Calculated properties

Within DFT-PBEsol, FeMnPtPd2Ni3 [Pm] is found to have a density of electronic states g(E) within roughly 0.4 eV on either side of the Fermi level of 1.056 states/eV per atom, a spin polarization near EF of -36.30 %, an arithmetic mean of the Voigt and Reuss shear moduli of 89.36 GPa, a Young's modulus (Voigt–Reuss–Hill average) of 234.0 GPa, a Γ-point frequency of the computational cell's topmost phonon branch of 284.7 cm^-1 and a highest spin magnetic moment among all atomic sites of 3.430 μB.
Si substituting for Ge in Sc8Ge3BiTe4 [R-3m] (1 in 6) was studied in MGGAC, where its density of electronic states g(E) within roughly 0.4 eV on either side of the Fermi level equals 0.231 states/eV per atom.
A Mn substitutional on Cu in hexagonal TiCu₂Al [P6₃/mmc] (1/16 substitution) was studied in DFT-r2SCAN (remark: doubtful: the average over energy may be far from the value at the Fermi level itself, and can even change the other way), where its density of electronic states g(E) within roughly 0.4 eV on either side of the Fermi level equals 0.471 states/eV per atom.
Within N12, L21 TiMn₂Al is found to have a density of electronic states g(E) within roughly 0.4 eV on either side of the Fermi level of 0.865 states/eV per atom, a spin polarization near EF of -72.57 % and a highest spin magnetic moment among all atomic sites of 1.763 μB.
A Cd substitutional on Pd (site 1 of 6) in trigonal Co₄Pd₃ [P3m1] (16.7% Cd doping) was studied in HSEsol, where its density of electronic states g(E) within roughly 0.4 eV on either side of the Fermi level equals 0.410 states/eV per atom, its spin polarization near EF equals -43.56 %, its net spin magnetic moment per cell equals 17.89 μB and its highest spin magnetic moment among all atomic sites equals 2.317 μB.
hexagonal Ta₄SnC₂As [P-6m2] was studied in HSE12s, where its density of electronic states g(E) within roughly 0.4 eV on either side of the Fermi level equals 0.334 states/eV per atom.
Neutral interstitial O in tetragonal ordered TiIn₀.₅Ga₀.₅ [P4/mmm] (32 atoms per supercell) was studied in BEEF-vdW, where its density of electronic states g(E) within roughly 0.4 eV on either side of the Fermi level equals 0.753 states/eV per atom.
Within DFT-r2SCAN, a Pt substitutional on Co (next to 4 Al, 4 Co and 4 Ta) in tetragonal Ta₂Co₃Al₃ [P-4m2] (1/12 substitution) is found to have a density of electronic states g(E) within roughly 0.4 eV on either side of the Fermi level of 0.635 states/eV per atom, a spin polarization near EF of -25.90 %, a net spin magnetic moment per cell of 17.22 μB and a highest spin magnetic moment among all atomic sites of 1.600 μB.
Within DFT-HSE06, an In substitutional on Ge in hexagonal La₂Ni₂GeAs [P-6m2] (1/4 substitution) is found to have a density of electronic states g(E) within roughly 0.4 eV on either side of the Fermi level of 0.467 states/eV per atom.
rhombohedral HfZrTi₂N₄ [R-3m] was studied in HSE12, where its density of electronic states g(E) within roughly 0.4 eV on either side of the Fermi level equals 0.296 states/eV per atom.
A neutral N vacancy in Ti₃AlCN MAX phase [P-3m1] (48 atoms per supercell) was studied in optPBE-vdW, where its density of electronic states g(E) within roughly 0.4 eV on either side of the Fermi level equals 0.448 states/eV per atom.
Within DFT-r2SCAN, a Zn substitutional on Mg in rhombohedral Mg₂NiCu₃ [R-3m] (1/8 substitution) is found to have a density of electronic states g(E) within roughly 0.4 eV on either side of the Fermi level of 0.382 states/eV per atom.
Within BEEF-vdW, monoclinic HfZr₅Al₆ [C2/m] (middle dopant pair) is found to have a density of electronic states g(E) within roughly 0.4 eV on either side of the Fermi level of 0.785 states/eV per atom.
orthorhombic Sr₁₅CaSb₄As₄ [Imm2] was studied in HSE12, where its density of electronic states g(E) within roughly 0.4 eV on either side of the Fermi level equals 0.386 states/eV per atom.
A neutral Ga vacancy (12-fold site) in UCoGa5 [P4/mmm] (28-atom cell) was studied in DFT-PBEsol, where its density of electronic states g(E) within roughly 0.4 eV on either side of the Fermi level equals 0.993 states/eV per atom, its spin polarization near EF equals 23.95 %, its net spin magnetic moment per cell equals 2.845 μB and its highest spin magnetic moment among all atomic sites equals 0.717 μB.
Within DFT (LDA), a neutral Ge-on-Sn antisite (site 4 of 5) in Sn5Ge2Si5 [P3m1] (36-atom cell) is found to have a density of electronic states g(E) within roughly 0.4 eV on either side of the Fermi level of 0.115 states/eV per atom.
Within DFT (LDA), Mg substituting for Ni in Ni2In3 [P-3m1] (1 in 12) is found to have a density of electronic states g(E) within roughly 0.4 eV on either side of the Fermi level of 0.333 states/eV per atom.
Neutral interstitial N in cubic V₂Pd [Fd-3m] (24 atoms per supercell) was studied in vdW-DF3-opt1, where its density of electronic states g(E) within roughly 0.4 eV on either side of the Fermi level equals 0.934 states/eV per atom.
Mg3IrZn8 [Cm] was studied in DFT-HSE06, where its density of electronic states g(E) within roughly 0.4 eV on either side of the Fermi level equals 0.180 states/eV per atom.
trigonal HfZrCS [P-3m1] was studied in DFT-PBEsol, where its density of electronic states g(E) within roughly 0.4 eV on either side of the Fermi level equals 0.209 states/eV per atom.
trigonal Mn₃Rh₂Pt [P-3m1] was studied in DFT-HSE06, where its density of electronic states g(E) within roughly 0.4 eV on either side of the Fermi level equals 0.353 states/eV per atom, its spin polarization near EF equals 6.14 % and its highest spin magnetic moment among all atomic sites equals 4.213 μB.
An Au substitutional on Zr in AlB2-type zirconium diboride [P6/mmm] (1/8 substitution) was studied in DFT-PBEsol, where its density of electronic states g(E) within roughly 0.4 eV on either side of the Fermi level equals 0.164 states/eV per atom.
Within DFT-PBEsol, cubic Pt₇Sb [Fm-3m] is found to have a density of electronic states g(E) within roughly 0.4 eV on either side of the Fermi level of 0.989 states/eV per atom.
tetragonal CaHgGe [P4/nmm] was studied in DFT-HSE06, where its density of electronic states g(E) within roughly 0.4 eV on either side of the Fermi level equals 0.217 states/eV per atom.
A Pt substitutional on Cu in cubic YbPdCu₄ [F-43m] (1/16 substitution) was studied in DFT-PBEsol, where its density of electronic states g(E) within roughly 0.4 eV on either side of the Fermi level equals 2.410 states/eV per atom.
A Sb substitutional on Ta (next to 6 C) in trigonal TaNbCN [P3m1] (1/12 substitution) was studied in EV93, where its density of electronic states g(E) within roughly 0.4 eV on either side of the Fermi level equals 0.381 states/eV per atom.
Within r2SCAN+D3(BJ), an As substitutional on S (site 1 of 7) in trigonal Ta₂Sn₂S₇Se [P3m1] (1/28 substitution) is found to have a density of electronic states g(E) within roughly 0.4 eV on either side of the Fermi level of 0.321 states/eV per atom.
A neutral S antisite on the Mo site in orthorhombic WTiMo₂S₈ [Imm2] (24 atoms per supercell) was studied in HSE06+D3(BJ), where its density of electronic states g(E) within roughly 0.4 eV on either side of the Fermi level equals 0.224 states/eV per atom.
Within r2SCAN+rVV10, Co6HfZr2Si6 [Fmmm] is found to have a density of electronic states g(E) within roughly 0.4 eV on either side of the Fermi level of 0.481 states/eV per atom.
Within HISS, a neutral La vacancy in CaMg2LaAg4 [R-3m] (32-atom cell) is found to have a density of electronic states g(E) within roughly 0.4 eV on either side of the Fermi level of 0.443 states/eV per atom.
monoclinic Pt₄S₂Se₃Te₃ [Pm] was studied in DFT-r2SCAN, where its density of electronic states g(E) within roughly 0.4 eV on either side of the Fermi level equals 0.263 states/eV per atom.
Within mBEEF, rhombohedral Fe₂TlSnO₆ [R3] is found to have a density of electronic states g(E) within roughly 0.4 eV on either side of the Fermi level of 0.391 states/eV per atom, a spin polarization near EF of -26.58 % and a highest spin magnetic moment among all atomic sites of 4.002 μB.